Calculated properties

Crystal, Space group, Functional, Result, experimental value
YAg2GaS4, P1, r2SCAN shifted to the HSE06 gap, "refractive index at 589 nm at 35° to the c axis 2.61; refractive index at 589 nm in a direction 26° from the a axis 2.68; n (λ = 589 nm, E at 52° to b) 2.73", -
Sr4SnTe5, I4, r2SCAN+rVV10 shifted to the HSE06 gap, refractive index at 589 nm (E ⊥ c) 2.95; refractive index for 589 nm light polarised parallel to the c-axis 4.13, -
barium orthothiosilicate, Ama2, r2SCAN+rVV10 shifted to the HSE06 gap, refractive index na at 589 nm 2.19; refractive index for 589 nm light polarised parallel to the b-axis 2.16; refractive index for 589 nm light polarised parallel to the c-axis 2.21, -
Ca3ZnP, Pnma, r2SCAN+rVV10 shifted to the HSE06 gap, refractive index na at 589 nm 1.21; refractive index for 589 nm light polarised parallel to the b-axis 1.67; refractive index for 589 nm light polarised parallel to the c-axis 2.43, -
Mg7Mn5O12, P3m1, r2SCAN+U shifted to the HSE06 gap, refractive index at 589 nm (E ⊥ c) 1.89; refractive index for 589 nm light polarised parallel to the c-axis 1.91, -
C8H7BrO2, P21, r2SCAN+rVV10 shifted to the HSE06 gap, refractive index at 589 nm in a direction 37° from the a axis 1.64; refractive index for 589 nm light polarised parallel to the b-axis 1.86; refractive index at 589 nm at 42° to the c axis 2.13, -
BaAg2S2, I41/amd, r2SCAN+rVV10 shifted to the HSE06 gap, refractive index at 589 nm (E ⊥ c) 2.46; refractive index for 589 nm light polarised parallel to the c-axis 2.50, -
promethia, P-3m1, r2SCAN shifted to the HSE06 gap, refractive index at 589 nm (E ⊥ c) 2.07; refractive index for 589 nm light polarised parallel to the c-axis 2.03, -
Rb5LiO2Te, P4/mmm, r2SCAN+rVV10 shifted to the HSE06 gap, refractive index at 589 nm (E ⊥ c) 1.93; refractive index for 589 nm light polarised parallel to the c-axis 1.91, -
ZnNiFe4O8, R3m, r2SCAN+U shifted to the HSE06 gap, refractive index at 589 nm (E ⊥ c) 2.29; refractive index for 589 nm light polarised parallel to the c-axis 2.31, -
KPb2Br5, I4/mcm, r2SCAN shifted to the HSE06 gap with spin–orbit coupling, refractive index at 589 nm (E ⊥ c) 2.42; refractive index for 589 nm light polarised parallel to the c-axis 2.34, "KPb2Br5 (monoclinic, P21/c): refractive index 2.247 (at 630 nm, greatest principal value), refractive index 2.189 (at 630 nm, least principal value)"
K2Be5As4, Cmcm, r2SCAN shifted to the HSE06 gap, refractive index na at 589 nm 3.15; refractive index for 589 nm light polarised parallel to the b-axis 3.29; refractive index for 589 nm light polarised parallel to the c-axis 3.20, -
Li2Mg2(SO4)3, Pbcn, r2SCAN shifted to the HSE06 gap, refractive index na at 589 nm 1.55; refractive index for 589 nm light polarised parallel to the b-axis 1.54; refractive index for 589 nm light polarised parallel to the c-axis 1.55, -
Ac2TcO6, P21/c, r2SCAN shifted to the HSE06 gap, refractive index at 589 nm in a direction 45° from the a axis 1.43; refractive index for 589 nm light polarised parallel to the b-axis 1.74; refractive index at 589 nm at 13° to the c axis 2.00, -
C9H14N2O2, P21, r2SCAN+rVV10 shifted to the HSE06 gap, refractive index at 589 nm at 35° to the c axis 1.55; refractive index for 589 nm light polarised parallel to the b-axis 1.68; refractive index at 589 nm in a direction 32° from the a axis 1.69, -
La2Ti2SiO9, C2/m, r2SCAN shifted to the HSE06 gap, refractive index at 589 nm at 7° to the c axis 2.04; refractive index n for 589 nm light polarised nearly normal to the b–c plane 2.13; refractive index for 589 nm light polarised parallel to the b-axis 2.15, -
TlRu(HF2)F4, P1, r2SCAN shifted to the HSE06 gap, "n (λ = 589 nm, E at 30° to b) 1.61; refractive index at 589 nm in a direction 38° from the a axis 1.71; refractive index at 589 nm at 56° to the c axis 1.76", -
Mn3PtO8, R-3m, r2SCAN+U+rVV10 shifted to the HSE06 gap, refractive index at 589 nm (E ⊥ c) 2.93; refractive index for 589 nm light polarised parallel to the c-axis 2.27, -
C13H12ClNO, P21, r2SCAN+rVV10 shifted to the HSE06 gap, refractive index at 589 nm in a direction 33° from the a axis 1.83; refractive index for 589 nm light polarised parallel to the b-axis 2.04; refractive index at 589 nm at 23° to the c axis 2.37, -
BaCdCoF6, P-31c, r2SCAN+U shifted to the HSE06 gap, refractive index at 589 nm (E ⊥ c) 1.51; refractive index for 589 nm light polarised parallel to the c-axis 1.49, -
Cs2KNa2ReO6, C2/m, r2SCAN shifted to the HSE06 gap, "refractive index for 589 nm light polarised parallel to the c-axis 1.96; RI (589 nm, ⊥ bc plane) 1.98; refractive index for 589 nm light polarised parallel to the b-axis 2.01", -
La2Cl3, C2/m, r2SCAN+rVV10 shifted to the HSE06 gap, refractive index for 589 nm light polarised parallel to the b-axis 2.32; refractive index at 589 nm at 27° to the c axis 2.09; refractive index at 589 nm in a direction 53° from the a axis 2.57, -
CsCoF3, C2/m, r2SCAN+U shifted to the HSE06 gap, refractive index at 589 nm in a direction 3° from the a axis 1.57; refractive index for 589 nm light polarised parallel to the b-axis 1.57; refractive index n for 589 nm light polarised almost normal to the a–b plane 1.58, -
C4H18Cl2CuN10O2, P-1, r2SCAN+rVV10 shifted to the HSE06 gap, "refractive index at 589 nm in a direction 9° from the a axis 1.51; n (λ = 589 nm, E at 8° to b) 1.69; refractive index n for 589 nm light polarised almost normal to the a–b plane 1.75", -
BaMgS2, Pnma, r2SCAN+rVV10 shifted to the HSE06 gap, refractive index na at 589 nm 2.16; refractive index for 589 nm light polarised parallel to the b-axis 2.18; refractive index for 589 nm light polarised parallel to the c-axis 2.18, -
CoMn4O8, R-3m, r2SCAN+U shifted to the HSE06 gap, refractive index at 589 nm (E ⊥ c) 2.65; refractive index for 589 nm light polarised parallel to the c-axis 2.29, -
CsNa2NbO4, I-42m, r2SCAN shifted to the HSE06 gap, refractive index at 589 nm (E ⊥ c) 1.76; refractive index for 589 nm light polarised parallel to the c-axis 1.77, -
Ba2AlSbTe5, Cmc21, r2SCAN+rVV10 shifted to the HSE06 gap, refractive index na at 589 nm 4.40; refractive index for 589 nm light polarised parallel to the b-axis 3.70; refractive index for 589 nm light polarised parallel to the c-axis 3.93, -
Tl2Ni2TeO6, C2/m, r2SCAN+U shifted to the HSE06 gap, "n(589 nm, E ⊥ ab) 2.42; refractive index for 589 nm light polarised parallel to the b-axis 2.50; refractive index na at 589 nm 2.65", -
Cs2Cd2O3, P21/c, r2SCAN shifted to the HSE06 gap, refractive index at 589 nm at 22° to the c axis 2.18; refractive index for 589 nm light polarised parallel to the b-axis 2.22; refractive index at 589 nm in a direction 47° from the a axis 2.26, -
Cu3TaTe2Se2, Cmm2, r2SCAN+rVV10 shifted to the HSE06 gap, refractive index na at 589 nm 3.37; refractive index for 589 nm light polarised parallel to the b-axis 3.19; refractive index for 589 nm light polarised parallel to the c-axis 3.22, -
Ba2Cd2O2TeS, P3m1, r2SCAN+rVV10 shifted to the HSE06 gap, refractive index at 589 nm (E ⊥ c) 2.44; refractive index for 589 nm light polarised parallel to the c-axis 2.28, -